| Formula | Space group | System | Functional | Remark | Electron-wind coefficient K, the wind's effective charge times the resistivity (negative if pushed along the electron flow) (current along the jump) [μΩ cm] |
|---|---|---|---|---|---|
| Al4Ca | I4/mmm | jump of one host Al atom into a neighboring Al vacancy, 2.55 Å jump with fractional vector 0, 0, 0.23, from the 4e Al site to an equivalent one | r2SCAN + a wind-force scattering model | this method missed its lab check; the scattering model may not suit this case | -227 |